compound  space group  system  theory  remark  result  measured
K8LiAlP4  C2/m  -  GGA-PBE  -  a-axis length 18.23 angstrom; cell length b 5.680 angstrom; c 9.887 angstrom; lattice parameter β (conventional cell) 99.79 °  -
Al2Si2O7  -  film, in (001) orientation,, film thickness ~9 Å, plane indexed on the ordered lattice, In replacing the outermost Al atoms  HSE06 hybrid DFT  -  theoretical bandgap 3.53 eV  -
zinc-blende tin carbide  F-43m  (110) face, 5.3 Å thick hydrogen-passivated film  r2SCAN meta-GGA  -  ionization potential 4.83 eV  -
antiperovskite Mn3GaC  -  -  AM05  -  magnetic moment 0.83 μ_B/atom  saturation moment per atom 0.852 μB (cubic perovskite, ferromagnetic cubic phase)
platinum disulfide  P-3m1  S_{Pt}^× defect, in the sulfur-rich limit, using a cell of 27 atoms  optB88-vdW  doubtful: it includes the strain energy of another functional's geometry  defect formation energy 0.58 eV  -
VRu2IrO8  Pm  -  PET-OMat-S (machine-learned potential)  -  G_Hill 102.8 GPa; Hill-averaged Young's modulus 270.4 GPa; frequency of the highest optical mode at Γ in the computed cell 721.5 1/cm; E_mix (ref. Ru3IrO8 and V3IrO8, both P2/m) 16.31 meV/atom  -
Ga3B2As4Sb  R3m  (11-20) surface, 3.9 Å film  GGA-PBE  -  ionization potential 5.26 eV  -
α-germanium selenide  Pnma  -  HSE06@PBE  -  theoretical bandgap 1.09 eV  band gap 1.08 eV (indirect)
MgAl4  P-1  -  PET-OMAD-S (machine-learned potential)  doubtful  minimum optical phonon frequency ω_min at the Γ point (imaginary modes negative) 140.9 1/cm  -
Ni3S4  Fd-3m  neutral S vacancy, 28-atom cell, S-rich  DFT-LDA  doubtful: it includes the strain energy of another functional's geometry  defect formation energy 2.04 eV  -
Ge3Si7  Cm  P_{Si} defect (site 6 of 7), 1/21 substitution  r2SCAN meta-GGA  doubtful: it includes the strain energy of another functional's geometry  energy of substitution 0.41 eV  -
InGaO3  R32  N_{O} defect (next to 2 Ga and 2 In), N doping level: 16.7%  GGA-PBEsol  -  net magnetic moment of the simulation cell (spin only) 1 μB; maximum site-projected spin moment 0.488 μB  -
NiIrSi2  Pmn21  -  PET-OMat-S (machine-learned potential)  -  mean atomic volume 13.5 A^3/atom  -
Al4Sb3As  P-43m  -  MACE-MPA-0 (machine-learned potential)  -  G_Hill 26.69 GPa; Hill-averaged Young's modulus 69.03 GPa; C11 79.96 GPa; C12 43.44 GPa; C44 34.43 GPa; ν_VRH 0.293  -
TiCoSi  P-62m  (10-10) face, 5.2 Å thick layer  GGA-PBEsol  -  work function Φ 3.81 eV  -
zinc-blende AlAs  F-43m  (110) surface, 6.1 Å film  HSE06@PBE  -  theoretical minimum direct band gap 1.242 eV  bulk AlAs (F-43m): smallest direct gap 3.02 eV (298 K, at zone centre)